Simulation summary

[BLYP] tetragonal In₃Te in P4/mmm (remark: doubtful: it includes the strain energy of another functional's geometry): formation enthalpy = -0.05 eV per atom
[DFT-LDA] Mg3PtAu2 in P4/mmm (remark: doubtful: it includes the strain energy of another functional's geometry): formation enthalpy = -0.70 eV per atom
[DFT-LDA] rhombohedral ZnSe (zinc monoselenide) in R3m (remark: doubtful: it includes the strain energy of another functional's geometry): formation enthalpy = -0.56 eV per atom; vs experiment: ZnSe (F-43m): formation enthalpy = -163 kJ/mol
[PET-OMat-S (machine-learned potential)] monoclinic Lu₃ScGe₄ in Cm: formation enthalpy = -0.81 eV per atom
[r2SCAN meta-GGA] tetragonal HfTi₄MoSi₄ in P4/m: formation enthalpy = -0.77 eV per atom
[rVV10] monoclinic ordered Hf₀.₂₅Zr₀.₇₅S₁.₅Se₀.₅ in Cm: formation enthalpy = -1.60 eV per atom
[HSE06 hybrid DFT] rhombohedral Sb₃Te₂ in R3̄m (remark: doubtful: it includes the strain energy of another functional's geometry): formation enthalpy = -0.02 eV per atom
[HSE06 hybrid DFT] rhombohedral GaAl₃As₃Bi in R3m: formation enthalpy = -0.39 eV per atom
[r2SCAN meta-GGA] NbVC in C2/m: formation enthalpy = -0.52 eV per atom
[HSE06 hybrid DFT] triclinic Be₄Sn₄P₄Bi₃Sb in P1: formation enthalpy = -0.06 eV per atom
[r2SCAN meta-GGA] monoclinic Na₄H₄ClF₇ in Cm: formation enthalpy = -2.25 eV per atom
[r2SCAN+D3(BJ)] monoclinic CaMg₃Zn in P2₁/m (remark: doubtful: it includes the strain energy of another functional's geometry): formation enthalpy = -0.11 eV per atom
[HSE06 hybrid DFT] tetragonal Sr₅Pt₂Sn in I4/mcm: formation enthalpy = -0.74 eV per atom
[AM05] monoclinic Co₃PdNi₆ in P2₁/m (remark: doubtful: it includes the strain energy of another functional's geometry): formation enthalpy = 0.01 eV per atom
[HSE06 hybrid DFT] monoclinic ordered Ga₂Se₀.₅S₁.₅Te in Cm: formation enthalpy = -0.66 eV per atom
[PET-OMAD-S (machine-learned potential)] LaScCu4 in P6/mmm (remark: doubtful: it relaxed to a cell whose proportions differ from the given one's by over 8%): formation enthalpy = -0.15 eV per atom